Simulation summary

| Compound | Space group | System | Theory | Theoretical band gap [eV] |
|---|---|---|---|---|
| SeS | #1 | +3% isotropic strain within the (010) plane | MVS | 2.05 |